First-principles data

According to DFT-HSE06, a neutral Sc vacancy (next to 6 Hf and 6 Sc) in trigonal intermetallic Sc₇Hf₂ (No. 162) (27-atom host supercell) has an average DOS within approximately ±0.4 eV of the Fermi level of 1.159 states/eV per atom. At the DFT-PBEsol level, monoclinic intermetallic Ir₂RhAl₄ (No. 10) shows an average DOS within approximately ±0.4 eV of the Fermi level of 0.394 states/eV per atom and a ΔE_mix vs. R-3m Ir₃Al₄ and R-3m Rh₃Al₄ of 6.915 meV atom⁻¹. According to HSE12, an Al substitutional on Sn in monoclinic intermetallic Au₇AgIn₂Sn₂ (No. 12) (1 out of 4) (remark: doubtful) has an average DOS within approximately ±0.4 eV of the Fermi level of 0.303 states/eV per atom. According to optB88-vdW, a neutral Al-on-Ti antisite in cubic intermetallic Ti₆Ir₇Al₁₆ (No. 225) (29-atom host supercell) has an average DOS within approximately ±0.4 eV of the Fermi level of 0.496 states/eV per atom. According to DFT-r2SCAN, tetragonal intermetallic Au₃CuIn₂ (No. 99) has an average DOS within approximately ±0.4 eV of the Fermi level of 0.315 states/eV per atom. At the DFT-r2SCAN level, tetragonal intermetallic Pt₂Pd₉Cu (No. 123) shows an average DOS within approximately ±0.4 eV of the Fermi level of 1.436 states/eV per atom. At the DFT-r2SCAN level, a Nb substitutional on Rh in rhombohedral palladium rhodium selenide PdRhSe₃ (No. 148) (1 out of 6) shows an average DOS within approximately ±0.4 eV of the Fermi level of 0.534 states/eV per atom. At the HISS level, tetragonal lanthanum iridium germanide LaIr₂Ge₂ (No. 129) shows an average DOS within approximately ±0.4 eV of the Fermi level of 0.401 states/eV per atom. According to DFT-PBEsol, a neutral K vacancy in orthorhombic Ba1 Cu1 K2 N6 O12 (No. 69) (44-atom host supercell) has an average DOS within approximately ±0.4 eV of the Fermi level of 0.156 states/eV per atom, a spin polarization P close to the Fermi level of -13.89 %, a total magnetization of the cell of 2.994 Bohr magnetons and a highest spin moment of any atom of 0.585 Bohr magnetons. According to DFT-r2SCAN, a Zr substitutional on Hf (site 2 of 2) in hexagonal strontium hafnium arsenide SrHf₃As₄ (No. 194) (1 out of 18) has an average DOS within approximately ±0.4 eV of the Fermi level of 0.332 states/eV per atom. According to DFT-r2SCAN, a neutral La vacancy (next to 3 S and 3 Te) in rhombohedral As1 La8 S3 Te4 (No. 166) (32-atom host supercell) has an average DOS within approximately ±0.4 eV of the Fermi level of 0.455 states/eV per atom. According to MS1, NbWMo14 (P4/mmm) has an average DOS within approximately ±0.4 eV of the Fermi level of 0.552 states/eV per atom. At the DFT (LDA) level, a Cd substitutional on Zn in monoclinic intermetallic ZnAl₃ (No. 12) (1 out of 9) shows an average DOS within approximately ±0.4 eV of the Fermi level of 0.373 states/eV per atom. According to OFR2, a neutral Pt vacancy in orthorhombic yttrium platinum silicide Y₂PtSi₃ (No. 69) (24-atom host supercell) has an average DOS within approximately ±0.4 eV of the Fermi level of 0.369 states/eV per atom. According to DFT (LDA), a neutral Tl-on-Cs antisite in cubic cesium thallium manganese chloride Cs₂TlMnCl₆ (No. 225) (40-atom host supercell) has an average DOS within approximately ±0.4 eV of the Fermi level of 0.179 states/eV per atom, a spin polarization P close to the Fermi level of 99.76 %, a total magnetization of the cell of 16 Bohr magnetons and a highest spin moment of any atom of 3.687 Bohr magnetons. At the DFT-PBEsol level, a neutral Al vacancy (site 2 of 4) in rhombohedral Al4 In3 P4 Sb3 (No. 160) (42-atom host supercell) shows an average DOS within approximately ±0.4 eV of the Fermi level of 0.198 states/eV per atom. At the r2SCAN+SOC level, a Ta substitutional on Y (15-fold site) in hexagonal yttrium silicide Y₅Si₃ (No. 193) (1 out of 20) shows an average DOS within approximately ±0.4 eV of the Fermi level of 0.580 states/eV per atom. At the PBEsol+D3(BJ) level, a neutral Mg vacancy (12-fold site) in rhombohedral intermetallic Ba₂Mg₁₇ (No. 166) (38-atom host supercell) shows an average DOS within approximately ±0.4 eV of the Fermi level of 0.539 states/eV per atom. According to DFT-PBEsol, a neutral Ga vacancy in cubic intermetallic Ca₂AuGa (No. 225) (32-atom host supercell) has an average DOS within approximately ±0.4 eV of the Fermi level of 0.584 states/eV per atom. At the r2SCAN+rVV10 level, a Pb substitutional on Si (next to 4 Mn and 1 Si) in tetragonal manganese iron silicide MnFeSi₄ (No. 123) (1 out of 36) shows an average DOS within approximately ±0.4 eV of the Fermi level of 0.307 states/eV per atom, a spin polarization P close to the Fermi level of -4.64 % and a highest spin moment of any atom of 1.272 Bohr magnetons. According to BLYP, trigonal Bi4 S1 Se1 (No. 164) has an average DOS within approximately ±0.4 eV of the Fermi level of 0.502 states/eV per atom. According to DFT-PBEsol, a neutral Sn-on-Al antisite in tetragonal intermetallic BaAl₂Sn₂ (No. 139) (25-atom host supercell) has an average DOS within approximately ±0.4 eV of the Fermi level of 0.377 states/eV per atom. At the DFT-PBEsol level, Ag substituting for Ni (site 4 of 4) in RuCo7Ni4 (P3m1) (8.33% Ag) shows an average DOS within approximately ±0.4 eV of the Fermi level of 1.119 states/eV per atom, a spin polarization P close to the Fermi level of -47.34 %, a total magnetization of the cell of 39.03 Bohr magnetons and a highest spin moment of any atom of 1.689 Bohr magnetons. At the OFR2 level, tetragonal intermetallic Ta₂NbIr (No. 131) shows an average DOS within approximately ±0.4 eV of the Fermi level of 0.622 states/eV per atom.